First-principles data

DFT-r2SCAN gives Al on Hf's site next to F on O's site in monoclinic HfO2 in P21/c (charge 0, on the O site with 3 Hf at 2.04 to 2.14 Å) (remark: such values missed their lab check, which had only other elements; the frozen core may make Hf's shifts 10 to 20% too large) a ΔE_B(Hf 4f) w.r.t. perfect bulk (initial-state approx., 1 atom, 3.0 Å from defect center) of 0.00 eV and a ΔE_B(Hf 4f) w.r.t. perfect bulk (initial-state approx., 1 atom, 3.2 Å from defect center) of 0.29 eV.